{"formula": "TiBa₃O₅", "sg": "Amm2", "xc": "HSE06", "computed bandgap [eV]": 3.41}
{"formula": "Hg₃Se₂Cl₂", "sg": "P4̄m2", "xc": "r²SCAN+rVV10", "electron effective mass m* [m_e]": 0.06}
{"formula": "MnNiF₆", "sg": "R3̄", "xc": "r²SCAN", "computed direct band gap [eV]": 2.27}
{"formula": "FeLu₂CF₂", "sg": "Immm", "xc": "r²SCAN+rVV10", "highest magnetic moment on any atom [μB]": 1.85, "spontaneous magnetization [T]": 0.00, "absolute value of the spin polarization at E_F [%]": 0.0, "energetic preference for ferromagnetism over the lowest-lying alternative ordering [meV per magnetic atom]": -231.5}